C15 ZrCo2 (space group Fd-3m, cubic), neutral zirconium vacancy, supercell of 24 atoms by rSCAN → N(E) within ~0.4 eV of E_F 1.297 states/eV per atom
tetragonal TaMo7 (space group P4/mmm, tetragonal) by r2SCAN → a 4.476 Å, c 6.347 Å
orthorhombic Cs2Cu2ZrTe4 (space group C222, orthorhombic), scandium substituting for zirconium, site fraction 1/4 by r2SCAN → a 6.319 Å, length of lattice vector b 15.37 Å, c 6.325 Å, doped-site bond distance d_avg, averaged over the 4 nearest neighbours 2.748 Å, change in average atomic volume -0.171 %
tetragonal CaMgAu2 (space group P4/mmm, tetragonal) by r2SCAN → a 3.439 Å, c 6.912 Å